DFT results

We ran r2SCAN meta-GGA on an O atom (bonded to 1 Ga and 2 Zn at 1.83 to 1.98 Å) in amorphous InGaZnO4 of low density (5.53 g/cm³) (defect-free, quenched sample 3) (remark: such values missed their lab check; a learned potential made the glass) and found that its C_Q(¹⁷O) is -4.51 MHz and its quadrupolar asymmetry parameter η$_Q$ is 0.88.